Simulation summary

m-HfO<sub>2</sub>, interstitial oxygen, most stable geometry for each charge state by DFT-r2SCAN (remark: not checked against measurements) => relaxation volume (charge +1, Fermi level at the valence band top) 7.4 Å³, relaxation volume (charge +1, Fermi level at the conduction band bottom) 8.3 Å³
Al3Sc (Pm-3m), interstitial F by DFT-r2SCAN => relaxation volume (216-site supercell) 13.7 Å³, distance from the defect atom to the nearest Al atom 1.94 Å, Bader charge of the F defect atom -1.12 e
2H-AlN, hydrogen interstitial defect adjacent to a hydrogen interstitial defect, most stable geometry for each charge state by DD-r2SCAN (remark: not checked against measurements) => relaxation volume (charge 0) 4.6 Å³, slope of the formation energy with tensile biaxial strain in the (001) plane (charge 0) -84 meV/%, slope of the formation energy with tensile strain under uniaxial stress along [100] (charge 0) -30 meV/%
monoclinic Ga<sub>2</sub>O<sub>3</sub>, selenium substituting for oxygen, most stable geometry for each charge state by DFT-HSE06 (remark: not checked against measurements) => relaxation volume (charge +2, Fermi level at the valence band top) 13.7 Å³, relaxation volume (charge +2, Fermi level at the conduction band bottom) 28.5 Å³, slope of the formation energy with tensile biaxial strain in the (001) plane (charge +2, Fermi level at the valence band top) -137 meV/%, slope of the formation energy with tensile strain under uniaxial stress along [100] (charge +2, Fermi level at the valence band top) 20 meV/%
InGaZnO<sub>4</sub> (No. 10), gallium vacancy adjacent to tin substituting for indium, ordered cation distribution, stable (not metastable) configuration for each charge state by DD-r2SCAN (remark: not checked against measurements) => relaxation volume (charge -1, Fermi level at the valence band top) 2.7 Å³, relaxation volume (charge -1, Fermi level at the conduction band bottom) -1.0 Å³
4H-SiC, cadmium substituting for silicon, most stable geometry for each charge state by DFT-HSE06 (remark: not checked against measurements) => relaxation volume (charge 0) 10.2 Å³, slope of the formation energy with tensile biaxial strain in the (001) plane (charge 0) -199 meV/%, slope of the formation energy with tensile strain under uniaxial stress along [100] (charge 0) -79 meV/%
MoP (No. 187), hydrogen interstitial defect, lowest-energy site, H coordinated by 3 Mo by DFT-r2SCAN (remark: rough, from a coarse k-mesh) => relaxation volume 2.4 Å³
anatase (TiO<sub>2</sub>), germanium substituting for titanium, most stable geometry for each charge state by DFT-r2SCAN (remark: not checked against measurements) => relaxation volume (charge +1, Fermi level at the valence band top) -1.0 Å³, relaxation volume (charge +1, Fermi level at the conduction band bottom) -1.6 Å³
Ag (No. 225), oxygen interstitial defect by DFT-r2SCAN => relaxation volume (216-site supercell) 14.0 Å³, distance from the defect atom to the nearest Ag atom 2.25 Å, Bader charge of the O defect atom -1.06 e
hafnon (HfSiO<sub>4</sub>), silicon vacancy adjacent to fluorine substituting for oxygen, most stable geometry for each charge state by DFT-r2SCAN (remark: not checked against measurements) => relaxation volume (charge -3, Fermi level at the valence band top) 9.3 Å³, relaxation volume (charge -3, Fermi level at the conduction band bottom) -2.6 Å³, slope of the formation energy with tensile biaxial strain in the (001) plane (charge -3, Fermi level at the valence band top) -117 meV/%, slope of the formation energy with tensile strain under uniaxial stress along [100] (charge -3, Fermi level at the valence band top, minimum over orientations) -66 meV/%, slope of the formation energy with tensile strain under uniaxial stress along [100] (charge -3, Fermi level at the valence band top, maximum over orientations) -45 meV/%
hexagonal GaN, fluorine interstitial defect adjacent to phosphorus substituting for nitrogen, most stable geometry for each charge state by DFT-HSE06 (remark: not checked against measurements) => relaxation volume (charge +3, Fermi level at the valence band top) 26.6 Å³, relaxation volume (charge +3, Fermi level at the conduction band bottom) 44.9 Å³, slope of the formation energy with tensile biaxial strain in the (001) plane (charge +3, Fermi level at the valence band top) -657 meV/%, slope of the formation energy with tensile strain under uniaxial stress along [100] (charge +3, Fermi level at the valence band top, minimum over orientations) -295 meV/%, slope of the formation energy with tensile strain under uniaxial stress along [100] (charge +3, Fermi level at the valence band top, maximum over orientations) -186 meV/%
Au (No. 225), iron at a substitutional site by DFT-r2SCAN => relaxation volume (216-site supercell) -3.7 Å³, distance from the defect atom to the nearest Au atom 2.86 Å, Bader charge of the Fe defect atom 0.89 e, local magnetic moment of the Fe defect atom along the cell's 3.30 μB
zinc-blende GaAs (F-43m), Cu on Ga's site next to a vacancy of As, in its lowest form at each charge by DFT-r2SCAN => relaxation volume (charge +1, Fermi level at the valence band top) 13.0 Å³, relaxation volume (charge +1, Fermi level at the conduction band bottom) 30.7 Å³, slope of the formation energy with tensile biaxial strain in the (001) plane (charge +1, Fermi level at the valence band top) -67 meV/%, slope of the formation energy with tensile strain under uniaxial stress along [110] (charge +1, Fermi level at the valence band top, minimum over orientations) -50 meV/%, slope of the formation energy with tensile strain under uniaxial stress along [110] (charge +1, Fermi level at the valence band top, maximum over orientations) -16 meV/%
rock-salt TiN, carbon interstitial defect, in the lowest-lying minimum on its diffusion path by DFT-PBEsol (remark: not checked against measurements) => relaxation volume 10.8 Å³
Al<sub>3</sub>Nb (No. 139), niobium-on-aluminum antisite defect, Al on 4d in the ideal crystal, tetragonal D0_22 polymorph by DFT-r2SCAN => relaxation volume (256-site supercell) 7.2 Å³, distance from the defect atom to the nearest Al atom 2.77 Å
zinc-blende ZnSe (No. 216), hydrogen interstitial defect adjacent to a hydrogen interstitial defect, most stable geometry for each charge state by DD-r2SCAN (remark: the pair may not be bound; not checked against measurements) => relaxation volume (charge +2, Fermi level at the valence band top) 32.3 Å³, relaxation volume (charge +2, Fermi level at the conduction band bottom) 54.7 Å³, slope of the formation energy with tensile biaxial strain in the (001) plane (charge +2, Fermi level at the valence band top, minimum over orientations) -122 meV/%, slope of the formation energy with tensile biaxial strain in the (001) plane (charge +2, Fermi level at the valence band top, maximum over orientations) -90 meV/%, slope of the formation energy with tensile strain under uniaxial stress along [110] (charge +2, Fermi level at the valence band top, minimum over orientations) -80 meV/%, slope of the formation energy with tensile strain under uniaxial stress along [110] (charge +2, Fermi level at the valence band top, maximum over orientations) -42 meV/%